With GGA-PBEsol, we obtain for Fe2Ga in P-3m1 a smallest principal value of the phonon-limited resistivity tensor at room temperature of 6.05 μΩ·cm, a mean spin polarisation of the phonon-limited current of 73 %, an unsigned mean current spin polarisation with phonon scattering alone of 73 % and a highest spin polarisation of the phonon-limited conductivity along any direction of 73 %.
With r²SCAN, we obtain for ScZr$_{2}$N$_{3}$ in I4/mmm, tetragonal (spin-orbit: if heavy) a smallest principal value of the phonon-limited resistivity tensor at room temperature of 12.82 μΩ·cm, an electrical resistivity anisotropy ratio (max/min) of 1.32, a phonon-limited resistivity at 77 K from the Ziman formula (r2SCAN, including any spin-orbit correction) of 1.01 μΩ·cm, a r2SCAN phonon-limited temperature coefficient of resistivity α at room temperature with any correction for spin-orbit coupling of 0.450 % per K, an electron transport relaxation time τ$_{tr}$ at room temperature (Drude model, r2SCAN, incl. any SOC correction) of 7.2 fs and a plasma frequency (r2SCAN, with any SOC correction) of 6.97 eV.
Calculations on ScTi2B6 in P6/mmm with GGA-PBEsol yield a smallest principal value of the phonon-limited resistivity tensor at room temperature of 5.73 μΩ·cm, an electrical resistivity anisotropy ratio (max/min) of 1.29, an electron-phonon resistivity at 77 K in the Ziman approximation of 0.15 μΩ·cm, a temperature coefficient of the phonon-limited resistivity at room temperature of 0.553 % per K, an electron momentum relaxation time at room temperature (Drude model) of 31.6 fs and a DFT-PBEsol intraband plasma frequency of 4.99 eV.
With r²SCAN, we obtain for NaSr2Ge2 in P4/mbm (spin-orbit: if heavy) a smallest principal value of the phonon-limited resistivity tensor at room temperature of 26.39 μΩ·cm, an electrical resistivity anisotropy ratio (max/min) of 1.70, a phonon-limited resistivity at 77 K from the Ziman formula (r2SCAN, including any spin-orbit correction) of 7.20 μΩ·cm, a r2SCAN phonon-limited temperature coefficient of resistivity α at room temperature with any correction for spin-orbit coupling of 0.347 % per K, an electron transport relaxation time τ$_{tr}$ at room temperature (Drude model, r2SCAN, incl. any SOC correction) of 17.1 fs and a plasma frequency (r2SCAN, with any SOC correction) of 2.81 eV.
With GGA-PBEsol, we obtain for DyCu2Si2 in I4/mmm, #139 a smallest principal value of the phonon-limited resistivity tensor at room temperature of 8.67 μΩ·cm, an electrical resistivity anisotropy ratio (max/min) of 1.10, an electron-phonon resistivity at 77 K in the Ziman approximation of 1.28 μΩ·cm, a temperature coefficient of the phonon-limited resistivity at room temperature of 0.383 % per K, an electron momentum relaxation time at room temperature (Drude model) of 19.6 fs and a DFT-PBEsol intraband plasma frequency of 5.21 eV.
Calculations on NaNiGa$_{2}$Al$_{4}$ in P4/mmm, tetragonal with GGA-PBEsol yield a smallest principal value of the phonon-limited resistivity tensor at room temperature of 9.00 μΩ·cm, an electrical resistivity anisotropy ratio (max/min) of 1.80, an electron-phonon resistivity at 77 K in the Ziman approximation of 1.37 μΩ·cm, a temperature coefficient of the phonon-limited resistivity at room temperature of 0.381 % per K, an electron momentum relaxation time at room temperature (Drude model) of 13.7 fs and a DFT-PBEsol intraband plasma frequency of 5.82 eV.
Calculations on MoN in P-6m2, hexagonal (spin-orbit: if heavy) with r²SCAN yield a smallest principal value of the phonon-limited resistivity tensor at room temperature of 20.73 μΩ·cm, an electrical resistivity anisotropy ratio (max/min) of 4.27, a phonon-limited resistivity at 77 K from the Ziman formula (r2SCAN, including any spin-orbit correction) of 3.13 μΩ·cm, a r2SCAN phonon-limited temperature coefficient of resistivity α at room temperature with any correction for spin-orbit coupling of 0.411 % per K, an electron transport relaxation time τ$_{tr}$ at room temperature (Drude model, r2SCAN, incl. any SOC correction) of 4.9 fs and a plasma frequency (r2SCAN, with any SOC correction) of 5.98 eV.
Calculations on Zr$_{5}$In$_{3}$B in P6$_{3}$/mcm, hexagonal with GGA-PBEsol yield a smallest principal value of the phonon-limited resistivity tensor at room temperature of 34.35 μΩ·cm, an electrical resistivity anisotropy ratio (max/min) of 4.91, an electron-phonon resistivity at 77 K in the Ziman approximation of 13.61 μΩ·cm, a temperature coefficient of the phonon-limited resistivity at room temperature of 0.354 % per K, an electron momentum relaxation time at room temperature (Drude model) of 6.7 fs and a DFT-PBEsol intraband plasma frequency of 3.16 eV.
With GGA-PBEsol, we obtain for Fe$_{2}$Ni$_{3}$Pt$_{3}$ in Im-3m, cubic a smallest principal value of the phonon-limited resistivity tensor at room temperature of 4.53 μΩ·cm, a mean spin polarisation of the phonon-limited current of 86 %, an unsigned mean current spin polarisation with phonon scattering alone of 86 % and a highest spin polarisation of the phonon-limited conductivity along any direction of 86 %.
Calculations on ScMnRh$_{2}$ in P4/mmm, tetragonal with GGA-PBEsol yield a smallest principal value of the phonon-limited resistivity tensor at room temperature of 8.21 μΩ·cm, a mean spin polarisation of the phonon-limited current of -67 %, an unsigned mean current spin polarisation with phonon scattering alone of 67 % and a highest spin polarisation of the phonon-limited conductivity along any direction of 82 %.
With GGA-PBEsol, we obtain for L10 NiPt in P4/mmm a smallest principal value of the phonon-limited resistivity tensor at room temperature of 4.18 μΩ·cm, a mean spin polarisation of the phonon-limited current of 56 %, an unsigned mean current spin polarisation with phonon scattering alone of 56 % and a highest spin polarisation of the phonon-limited conductivity along any direction of 58 %.
With GGA-PBEsol, we obtain for HfFe$_{6}$Sn$_{6}$ in P6/mmm, hexagonal a smallest principal value of the phonon-limited resistivity tensor at room temperature of 73.65 μΩ·cm, an unsigned mean current spin polarisation with phonon scattering alone of 0.00 % and a highest spin polarisation of the phonon-limited conductivity along any direction of 0.00 %.
Calculations on ScMg$_{8}$N$_{2}$ in P-3m1, trigonal with r²SCAN yield a smallest principal value of the phonon-limited resistivity tensor at room temperature of 7.06 μΩ·cm, an electrical resistivity anisotropy ratio (max/min) of 26.60, a phonon-limited resistivity at 77 K from the Ziman formula (r2SCAN) of 1.25 μΩ·cm, a temperature coefficient of the phonon-limited resistivity at room temperature in r2SCAN of 0.386 % per K, a Drude momentum relaxation time at room temperature calculated with r²SCAN of 22.6 fs and an unscreened plasma frequency ω$_{p}$ from the r²SCAN functional of 4.56 eV.
With GGA-PBEsol, we obtain for Na$_{3}$MgP in P4/nmm, tetragonal a smallest principal value of the phonon-limited resistivity tensor at room temperature of 10.11 μΩ·cm, an electrical resistivity anisotropy ratio (max/min) of 14.01, an electron-phonon resistivity at 77 K in the Ziman approximation of 2.85 μΩ·cm, a temperature coefficient of the phonon-limited resistivity at room temperature of 0.349 % per K, an electron momentum relaxation time at room temperature (Drude model) of 34.5 fs and a DFT-PBEsol intraband plasma frequency of 3.11 eV.
With r²SCAN, we obtain for TmOs$_{2}$ in P6$_{3}$/mmc, hexagonal a smallest principal value of the phonon-limited resistivity tensor at room temperature of 53.57 μΩ·cm.
Calculations on PdCd in P4/mmm (spin-orbit: if heavy) with r²SCAN yield a smallest principal value of the phonon-limited resistivity tensor at room temperature of 2.21 μΩ·cm, an electrical resistivity anisotropy ratio (max/min) of 1.95, a phonon-limited resistivity at 77 K from the Ziman formula (r2SCAN, including any spin-orbit correction) of 0.65 μΩ·cm, a r2SCAN phonon-limited temperature coefficient of resistivity α at room temperature with any correction for spin-orbit coupling of 0.347 % per K, an electron transport relaxation time τ$_{tr}$ at room temperature (Drude model, r2SCAN, incl. any SOC correction) of 29.1 fs and a plasma frequency (r2SCAN, with any SOC correction) of 7.17 eV.
With GGA-PBEsol, we obtain for LuNi2CuZn2 in Cmmm a smallest principal value of the phonon-limited resistivity tensor at room temperature of 6.68 μΩ·cm, an electrical resistivity anisotropy ratio (max/min) of 1.81, an electron-phonon resistivity at 77 K in the Ziman approximation of 1.59 μΩ·cm, a temperature coefficient of the phonon-limited resistivity at room temperature of 0.357 % per K, an electron momentum relaxation time at room temperature (Drude model) of 16.9 fs and a DFT-PBEsol intraband plasma frequency of 5.57 eV.
Calculations on ScTiB4 in P6/mmm with GGA-PBEsol yield a smallest principal value of the phonon-limited resistivity tensor at room temperature of 6.12 μΩ·cm, an electrical resistivity anisotropy ratio (max/min) of 1.22, an electron-phonon resistivity at 77 K in the Ziman approximation of 0.14 μΩ·cm, a temperature coefficient of the phonon-limited resistivity at room temperature of 0.564 % per K, an electron momentum relaxation time at room temperature (Drude model) of 26.6 fs and a DFT-PBEsol intraband plasma frequency of 5.31 eV.
With r²SCAN, we obtain for Ni3InGa2 in P6/mmm a smallest principal value of the phonon-limited resistivity tensor at room temperature of 4.06 μΩ·cm.
With GGA-PBEsol, we obtain for Ni$_{2}$InP in Pmmn, orthorhombic a smallest principal value of the phonon-limited resistivity tensor at room temperature of 14.66 μΩ·cm, an electrical resistivity anisotropy ratio (max/min) of 3.27, an electron-phonon resistivity at 77 K in the Ziman approximation of 4.30 μΩ·cm, a temperature coefficient of the phonon-limited resistivity at room temperature of 0.356 % per K, an electron momentum relaxation time at room temperature (Drude model) of 9.1 fs and a DFT-PBEsol intraband plasma frequency of 4.81 eV.
With GGA-PBEsol, we obtain for Ti2SiN in P63/mmc a smallest principal value of the phonon-limited resistivity tensor at room temperature of 8.79 μΩ·cm, an electrical resistivity anisotropy ratio (max/min) of 4.65, an electron-phonon resistivity at 77 K in the Ziman approximation of 0.93 μΩ·cm, a temperature coefficient of the phonon-limited resistivity at room temperature of 0.444 % per K, an electron momentum relaxation time at room temperature (Drude model) of 17.5 fs and a DFT-PBEsol intraband plasma frequency of 4.85 eV.
With GGA-PBEsol, we obtain for MgHfAgB$_{3}$ in P-3m1, trigonal a smallest principal value of the phonon-limited resistivity tensor at room temperature of 8.90 μΩ·cm, an electrical resistivity anisotropy ratio (max/min) of 4.07, an electron-phonon resistivity at 77 K in the Ziman approximation of 1.87 μΩ·cm, a temperature coefficient of the phonon-limited resistivity at room temperature of 0.410 % per K, an electron momentum relaxation time at room temperature (Drude model) of 27.7 fs and a DFT-PBEsol intraband plasma frequency of 3.85 eV.
With r²SCAN, we obtain for LaNiGa$_{2}$ in C2/m, monoclinic a smallest principal value of the phonon-limited resistivity tensor at room temperature of 50.54 μΩ·cm, an electrical resistivity anisotropy ratio (max/min) of 5.44, a phonon-limited resistivity at 77 K from the Ziman formula (r2SCAN) of 14.86 μΩ·cm, a temperature coefficient of the phonon-limited resistivity at room temperature in r2SCAN of 0.347 % per K, a Drude momentum relaxation time at room temperature calculated with r²SCAN of 5.7 fs and an unscreened plasma frequency ω$_{p}$ from the r²SCAN functional of 3.41 eV.
Calculations on FeCoNi2 in P4/mmm with GGA-PBEsol yield a smallest principal value of the phonon-limited resistivity tensor at room temperature of 1.97 μΩ·cm, a mean spin polarisation of the phonon-limited current of 93 %, an unsigned mean current spin polarisation with phonon scattering alone of 93 % and a highest spin polarisation of the phonon-limited conductivity along any direction of 94 %.
Calculations on K$_{7}$LiTe in P-6m2, hexagonal with GGA-PBEsol yield a smallest principal value of the phonon-limited resistivity tensor at room temperature of 8.68 μΩ·cm, an electrical resistivity anisotropy ratio (max/min) of 8.98, an electron-phonon resistivity at 77 K in the Ziman approximation of 2.82 μΩ·cm, a temperature coefficient of the phonon-limited resistivity at room temperature of 0.340 % per K, an electron momentum relaxation time at room temperature (Drude model) of 39.2 fs and a DFT-PBEsol intraband plasma frequency of 3.18 eV.
With GGA-PBEsol, we obtain for Zr5AlSi2N in C2/c a smallest principal value of the phonon-limited resistivity tensor at room temperature of 89.69 μΩ·cm, an electrical resistivity anisotropy ratio (max/min) of 1.89, an electron-phonon resistivity at 77 K in the Ziman approximation of 17.67 μΩ·cm, a temperature coefficient of the phonon-limited resistivity at room temperature of 0.371 % per K, an electron momentum relaxation time at room temperature (Drude model) of 9.1 fs and a DFT-PBEsol intraband plasma frequency of 2.16 eV.
Calculations on SrGa$_{2}$ in P6/mmm, hexagonal (spin-orbit: if heavy) with r²SCAN yield a smallest principal value of the phonon-limited resistivity tensor at room temperature of 22.16 μΩ·cm, an electrical resistivity anisotropy ratio (max/min) of 2.44, a phonon-limited resistivity at 77 K from the Ziman formula (r2SCAN, including any spin-orbit correction) of 4.95 μΩ·cm, a r2SCAN phonon-limited temperature coefficient of resistivity α at room temperature with any correction for spin-orbit coupling of 0.354 % per K, an electron transport relaxation time τ$_{tr}$ at room temperature (Drude model, r2SCAN, incl. any SOC correction) of 11.7 fs and a plasma frequency (r2SCAN, with any SOC correction) of 3.89 eV.